DFT results

Formula	Case	Theory	Remark	Lowest principal static permittivity	Middle principal static permittivity	Highest principal static permittivity
rutile TiO2 with 4 Si for Ti in 8 formula units	one quasi-random cell, stress-free, space group Cm, the ideal rutile cell's axes a ≤ b, single domain at 0 K and fixed strain	DFT-LDA	the same calculation in r2SCAN+rVV10 missed its lab check; the cell is polar, so this may be a frozen ferroelectric's response; undoped rutile TiO2 comes out much too soft	28.0	31.2	35.9
SrTiO3-based perovskite alloy with 1 In on the Ti sublattice and 1 F on the O sublattice per 4 formula units	lowest-energy config. found, stress = 0, SG P1, pseudocubic a ≤ b ≤ c, single domain, 0 K, const. strain	DFT-LDA	the same calculation in r2SCAN+rVV10 missed its lab check; the cell is polar, so this may be a frozen ferroelectric's response; omits the quantum motion that keeps real SrTiO3 non-polar	56.6	68.2	91.3
N/F co-substituted rutile TiO2 (1 N and 1 F per 8 f.u., each replacing one O)	energetically preferred among the configurations studied, no residual stress, space group No. 8 (Cm), a ≤ b (ideal rutile host axes), monodomain at 0 K with strain held fixed	DFT (PBEsol)	the same calculation in r2SCAN+rVV10 missed its lab check; the cell is polar, so this may be a frozen ferroelectric's response; undoped rutile TiO2 comes out much too soft	93.5	132	238
perovskite SrTiO3 with 3 Ba for Sr in 4 formula units	lowest arrangement found, (110) film at 0% biaxial strain, space group Pm, pseudocubic axes a ≤ b, single domain at 0 K and fixed strain	DFT-LDA	the same calculation in r2SCAN+rVV10 missed its lab check; for one orientation of the dopants; the cell is polar, so this may be a frozen ferroelectric's response; omits the quantum motion that keeps real SrTiO3 non-polar	76.7	158	160
TiO2/GeO2 superlattice (rutile phase, (101) stacking)	2/1 cation-layer stacking, stress-free P21/c structure, axes of ideal rutile, monodomain, clamped-cell response at 0 K	r²SCAN+rVV10 with PBEsol's Born charges and ε∞	this method missed its lab check; undoped rutile TiO2 comes out much too soft	34.9	37.8	47.8
Si-doped rutile TiO2 (1 Si replacing Ti in 8 formula units)	stress-free, space group C2/m, the ideal rutile cell's axes a ≤ b, single domain at 0 K and fixed strain	r²SCAN+rVV10 with PBEsol's Born charges and ε∞	this method missed its lab check; undoped rutile TiO2 comes out much too soft	78.1	91.9	119
perovskite-phase CaTiO3 with 1 yttrium and 1 niobium co-substituted for titanium in every 8 formula units	lowest-energy config. found, stress = 0, SG P1, pseudocubic a ≤ b ≤ c, single domain, 0 K, const. strain	DFT-LDA	the same calculation in r2SCAN+rVV10 missed its lab check; the cell is polar, so this may be a frozen ferroelectric's response; r2SCAN+rVV10 overestimates undoped CaTiO3's permittivity	60.5	119	247
perovskite BaTiO3 with 1 Y for Ti and 1 Nb for Ti in 8 formula units	lowest arrangement found, stress-free, space group Cm, pseudocubic axes a ≤ b ≤ c, single domain at 0 K and fixed strain	r²SCAN+rVV10 with PBEsol's Born charges and ε∞	this method missed its lab check; the cell is polar, so this may be a frozen ferroelectric's response	22.3	38.7	50.0
GdScO3 (perovskite)	-1% biaxially strained (001) film, P21/m structure, pseudo-cubic axes a ≤ b, single-domain fixed-strain response at 0 K	DFT (PBEsol)	not checked against measurements	21.6	26.9	27.7
SrTiO3-based perovskite alloy with 2 La on the Sr sublattice and 2 Ga on the Ti sublattice per 8 formula units	one quasi-random cell, stress-free, space group Cm, pseudocubic axes a ≤ b ≤ c, single domain at 0 K and fixed strain	DFT (PBEsol)	the same calculation in r2SCAN+rVV10 missed its lab check; a very soft mode makes the permittivity uncertain along one axis; functionals disagree over twofold along one direction; functionals disagree on whether it's polar; the cell is polar, so this may be a frozen ferroelectric's response; omits the quantum motion that keeps real SrTiO3 non-polar	145	321	392
perovskite SrTiO3 with 1 substitutional Sc_Ti and 1 interstitial H in 8 formula units	lowest-energy config. found, stress = 0, SG P1, pseudocubic a ≤ b ≤ c, single domain, 0 K, const. strain	DFT (PBEsol)	the same calculation in r2SCAN+rVV10 missed its lab check; a very soft mode makes the permittivity uncertain along one axis; the cell is polar, so this may be a frozen ferroelectric's response; its symmetry isn't settled; omits the quantum motion that keeps real SrTiO3 non-polar	58.6	142	550
Sr2TiO4 in the Ruddlesden-Popper structure	(001) film at +3% biaxial strain, space group Fmm2, the ideal Ruddlesden-Popper cell's axes a ≤ b, single domain at 0 K and fixed strain	r²SCAN+rVV10 with PBEsol's Born charges and ε∞	this method missed its lab check; functionals give different space groups; the cell is polar, so this may be a frozen ferroelectric's response	16.2	72.5	156
SrTiO3–CaZrO3 perovskite superlattice with (111) orientation	1 and 1 cation planes in turn, stress-free, space group Pc, pseudocubic axes a ≤ b ≤ c, single domain at 0 K and fixed strain	r²SCAN+rVV10 with PBEsol's Born charges and ε∞	this method missed its lab check; the cell is polar, so this may be a frozen ferroelectric's response; omits the quantum motion that keeps real SrTiO3 non-polar	53.2	59.5	62.6
rutile-type TiO2 with 2 substitutional Al on the Ti sublattice and 1 vacancy on the O sublattice per 16-formula-unit cell	P1 configuration, lowest in energy of those found, (101) film with biaxial strain η = -2%, ideal rutile setting, single domain at T = 0 K and constant strain	r²SCAN+rVV10 with PBEsol's Born charges and ε∞	this method missed its lab check; the rutile cell can't hold a distortion that may lower it; functionals disagree over twofold along one direction; for one orientation of the dopants; the cell is polar, so this may be a frozen ferroelectric's response; undoped rutile TiO2 comes out much too soft	55.9	79.6	273
rutile-type TiO2 with 2 substitutional Ga on the Ti sublattice and 1 vacancy on the O sublattice per 8-formula-unit cell	fully strained single-domain (110) epilayer on RuO2, lowest-energy configuration sampled, SG P1, axes as in ideal rutile, a ≤ b, at 0 K and constant strain	r²SCAN+rVV10 with PBEsol's Born charges and ε∞	this method missed its lab check; for one orientation of the dopants; the cell is polar, so this may be a frozen ferroelectric's response; undoped rutile TiO2 comes out much too soft	58.8	75.7	95.2
rock-salt MgO with 5 Be for Mg in 16 formula units	lowest arrangement found, stress-free, space group P1, pseudocubic axes a ≤ b ≤ c, single domain at 0 K and fixed strain	r²SCAN+rVV10 with PBEsol's Born charges and ε∞	this method missed its lab check; the rock-salt cell is probably only metastable; r2SCAN+rVV10 misses the rise in permittivity seen in real (Be,Mg)O films	8.36	8.65	11.4
Hf-doped rutile TiO2 (1 Hf replacing Ti in 16 formula units)	stress-free, space group Fmmm, the ideal rutile cell's axes a ≤ b, single domain at 0 K and fixed strain	DFT-LDA	the same calculation in r2SCAN+rVV10 missed its lab check; functionals disagree over twofold along one direction; functionals disagree on whether it's polar; undoped rutile TiO2 comes out much too soft	250	282	520
yttrium- and chlorine-doped TiO2 anatase (2 Y in place of titanium and 2 Cl in place of oxygen in 8 formula units)	most stable of the configurations tested, unstressed P-1 structure, axes as in ideal anatase with a ≤ b, single-domain constant-strain values at 0 K	DFT (PBEsol)	the same calculation in r2SCAN+rVV10 missed its lab check; functionals give different forms of the anatase cell	15.6	28.3	62.2
SrTiO3 (perovskite)	(111) film clamped to the lattice of SrVO3, space group P-1, pseudocubic axes a ≤ b ≤ c, single domain at 0 K and fixed strain	DFT (PBEsol)	the same calculation in r2SCAN+rVV10 missed its lab check; a very soft mode makes the permittivity uncertain normal to the film; functionals disagree over twofold along one direction; omits the quantum motion that keeps real SrTiO3 non-polar	273	387	830
perovskite SrHfO3 with 1 Nb for Hf and 1 N for O in 8 formula units	lowest arrangement found, stress-free, space group P1, pseudocubic axes a ≤ b ≤ c, single domain at 0 K and fixed strain	DFT-LDA	the same calculation in r2SCAN+rVV10 missed its lab check; the cell is polar, so this may be a frozen ferroelectric's response	27.9	31.8	34.2
perovskite-phase SrHfO3 with 2 scandium substituted for hafnium and 1 oxygen vacancy for every 8 formula units	lowest-energy config. found, stress = 0, SG Pm, pseudocubic a ≤ b ≤ c, single domain, 0 K, const. strain	r²SCAN+rVV10 with PBEsol's Born charges and ε∞	this method missed its lab check	22.0	26.6	27.3
rutile TiO2 with 1 Sc for Ti and 1 F for O in 8 formula units	lowest arrangement found, stress-free, space group Imm2, the ideal rutile cell's axes a ≤ b, single domain at 0 K and fixed strain	DFT (PBEsol)	the same calculation in r2SCAN+rVV10 missed its lab check; undoped rutile TiO2 comes out much too soft	75.8	105	161
anatase cell of 8 TiO2 units with 5 of its titanium atoms replaced by tin	one special quasirandom structure, stress-free, space group P2, ideal anatase axes ordered a ≤ b, monodomain, fixed strain, T = 0 K	DFT (PBEsol)	the same calculation in r2SCAN+rVV10 missed its lab check	12.1	16.3	18.3
(La, Sc) co-doped Ruddlesden-Popper Sr3Ti2O7 (2 La on Sr sites and 2 Sc on Ti sites per 2 formula units)	lowest arrangement found, stress-free, space group P-1, the ideal Ruddlesden-Popper cell's axes a ≤ b, single domain at 0 K and fixed strain	r²SCAN+rVV10 with PBEsol's Born charges and ε∞	this method missed its lab check; a very soft mode makes the permittivity uncertain along one axis	27.3	32.3	76.8